First-principles data

Task: estimate the r²SCAN+rVV10 result for a surface O atom (bonded to 5 Al; 2.2 Å below the adsorbate-free surface's top heavy atom; one of 2 alike) beside reacted InMe3 (split into CH3In (on O) and 2 × CH3 (on Al)) on bare alpha-Al2O3 (0001) (areal coverage of 0.73 per square nanometer) (remark: other products may be lower).
Answer: distance from O to its nearest bonded Al neighbour 1.87 Å and longest O-Al bond distance 2.13 Å